First-principles data

r2SCAN on r2SCAN+rVV10 geometries gives a t-Hf₀.₅Zr₀.₅O₂ (001) slab in vacuum (P42/nmc, 6 cation layers) (indexed on a 3.6 × 3.6 × 5.2 Å cell, Hf and Zr in alternate planes, with 4 H2O taken up on each face per 26 Å² cell) (remark: the same calculation in r2SCAN+rVV10 missed its lab check; the bare film is only metastable; it may have no barrier to the lower form; only metastable) a total-energy change on adsorption per H₂O added to the pristine slab (negative if stabilizing) of -0.884 eV. one-shot HSE06 on r2SCAN+rVV10 orbitals and geometries gives a free-standing (101) slab of polar orthorhombic (Pca21) ZrO₂ with 8 cation layers (polar axis c, with 1 × (NH2⁻ added on the positive face and H⁺ added on the negative face) per 37 Å² cell) (remark: not checked against measurements; the bare film is only metastable) a total-energy change per pair of compensating surface charges, relative to the bare film, with NH₃ consumed (negative if favored) of -2.208 eV.